Calculated properties

We ran SevenNet-l3i5 (machine-learned potential) on LaRhIn5 (space group P4/mmm) and found that its volume is 25 A^3/atom.

When Al$_{2}$SiS (space group I-42d, no. 122) (under uniaxial strain of +1% in the [100] direction) is calculated with r2SCAN, the volume is 22 A^3/atom.

We ran SevenNet-l3i5 (machine-learned potential) on Sc$_{3}$Bi$_{2}$Se (space group C2/m, no. 12) and found that its volume is 25 A^3/atom.

We ran r2SCAN on Mg$_{2}$Os$_{2}$P (space group P4/mbm, no. 127) and found that its volume is 16 A^3/atom.

When AgCuCo$_{2}$O$_{4}$ (space group P-6m2, no. 187) is calculated with r2SCAN, the volume is 10 A^3/atom.

We ran vdW-DF3-opt1 on HfScZn2 (space group Fm-3m) and found that its volume is 17 A^3/atom.

When HfVSe$_{2}$Te$_{2}$ (space group P-6m2, no. 187) is calculated with rVV10, the volume is 26 A^3/atom.

We ran HSE06 on Ca$_{3}$Cd$_{2}$Cu$_{2}$As$_{4}$ (space group P-3m1, no. 164) (biaxial ε$_{∥}$ = -0.75%, (11-20) plane) and found that its volume is 22 A^3/atom.